DFT results

According to r²SCAN+SOC, Sr substituting for Rb in Rb2AcOsO6 [Fm-3m] (1 in 8) has a substitution energy of -2.40 eV.
At the PBEsol level, the Cu_{Ga} defect in hexagonal gallium phosphide (1 in 18) (remark: doubtful: it includes the strain energy of another functional's geometry) shows a substitution energy of 1.89 eV.
At the TM level, S substituting for C in Al4CO4 [Cmc21] (1 in 4) (remark: doubtful: it includes the strain energy of another functional's geometry) shows a substitution energy of 2.86 eV.
At the HSE06 level, Ge substituting for Te in PtTe2 [P-3m1] (1 in 18) shows a substitution energy of 0.28 eV.
At the HSE06 level, the Sb_{Ge} defect in GaGeLaZn2 [No. 67] (1 in 6) shows a substitution energy of 0.43 eV.
According to r²SCAN+D3(BJ), Ge substituting for O in HgO [P3221] (1 in 12) has a substitution energy of 2.58 eV.
At the vdW-DF-C09 level, the Sb_{Cu} defect (site 1 of 2) in Ba2Br2Cu3O4 [No. 69] (1 in 9) (remark: doubtful: it includes the strain energy of another functional's geometry) shows a substitution energy of -1.74 eV.
At the PBEsol level, the Ga_{As} defect in AsCaNi2Si [No. 107] (1 in 5) shows a substitution energy of 0.75 eV.
According to r²SCAN+D3(BJ), the S_{O} defect (3-fold site) in glaserite-type K3Mo2NaO8 [No. 164] (1 in 24) has a substitution energy of 2.21 eV.
At the PBEsol level, the Ga_{Zn} defect in NaPZn [No. 194] (1 in 8) shows a substitution energy of 0.98 eV.
At the PBEsol level, Ga substituting for Si in SiBi3S6 [Cmc21] (1 in 4) shows a substitution energy of -0.58 eV.
At the optPBE-vdW level, the Ti_{Pd} defect in B2 CuPd [No. 221] (1 in 16) (remark: doubtful: it includes the strain energy of another functional's geometry) shows a substitution energy of -1.02 eV.
At the PBEsol level, Pt substituting for Ru in Mo2Ru3Ni3 [P-6m2] (1 in 9) shows a substitution energy of -0.62 eV.
According to SG4, the Bi_{Zr} defect (site 1 of 2) in Hf3N8TaZr4 [No. 166] (1 in 8) has a substitution energy of 7.10 eV.
At the HSE06 level, the Pb_{Bi} defect in Ba4Bi3O12Sc [No. 229] (1 in 6) shows a substitution energy of -0.07 eV.
At the MACE-MPA-0 (machine-learned potential) level, the Bi_{S} defect (site 1 of 2) in scandium(III) sulfide [No. 70] (1 in 24) shows a substitution energy of 3.41 eV.
According to PET-OMat-S (machine-learned potential), the Ga_{Zn} defect (site 1 of 2) in CdSe3Zn2 [No. 156] (1 in 8) has a substitution energy of 0.85 eV.
According to r2SCAN, As substituting for Sb in A15 V3Sb [Pm-3n] (1 in 8) has a substitution energy of -0.83 eV.
According to HSE06, the Rh_{Cu} defect in infinite-layer CaCuO2 (1 in 8) (remark: doubtful: it includes the strain energy of another functional's geometry) has a substitution energy of -2.98 eV.
According to r2SCAN, the Si_{C} defect in CCsFO3Pb [No. 187] (1 in 6) (remark: doubtful: the cell's symmetry or starting geometry may have kept it from a lower structure) has a substitution energy of -1.64 eV.
According to SevenNet-0 (machine-learned potential), the Zn_{Cu} defect in CuFePt6 [No. 123] (1 in 4) has a substitution energy of -0.84 eV.
At the HSE06 level, the Li_{Cd} defect in Sr2PbO4-type cadmium stannate (1 in 8) (remark: doubtful: it includes the strain energy of another functional's geometry) shows a substitution energy of 0.89 eV.
At the optB88-vdW level, Sb substituting for S in WSeS [P-6m2] (1 in 8) (remark: doubtful: it includes the strain energy of another functional's geometry) shows a substitution energy of 2.85 eV.
At the vdW-DF2 level, Sc substituting for Y (site 2 of 3) in LaY5N6 [C2/m] (1 in 20) (remark: doubtful: it includes the strain energy of another functional's geometry) shows a substitution energy of 0.27 eV.